Computed values

Compound  Symmetry  Case  Functional  Remark  Result
lanthanum aluminate  Imma, #74  +1.2% biaxial strain in the (001) plane  r2SCAN meta-GGA  -  me* 0.63 m₀
Ta2O5  Cmmm  +0.8% biaxial strain in the (001) plane  DFT (PBEsol)  -  lowest Γ-point phonon frequency excluding acoustic modes (imaginary reported as negative) 20.24 cm⁻¹
HfZr2N3  P-3m1, #164  +0.5% uniaxial strain along [11-20]  PET-OMat-S (machine-learned potential)  -  average volume per atom 12.0 Å^3/atom
Pb2CuZnO4  P4/mmm  -  rev-vdW-DF2  -  density of states within about 0.2 eV of the Fermi energy 0.104 states/eV per atom
rubidium tetrafluoroferrate(III)  P4/mmm, #123  +3% biaxial strain in the (001) plane  DFT (PBEsol)  -  calculated energy gap 1.10 eV
Rb2TeCl3I3  R3m, #160  on the lattice of Cs2TeCl3I3  DFT (PBEsol)  -  me* 0.47 m₀
SnGe6SeTe6  Cm, #8  +4.5% uniaxial strain along [100]  HSE06@PBE  -  calculated min. direct gap 0.734 eV
Ca3AsSb  Pm-3m, #221  +2.4% uniaxial strain along [110], other dimensions held  DFT (PBEsol)  without LO-TO splitting  highest-frequency Γ mode without LO–TO splitting 317 cm⁻¹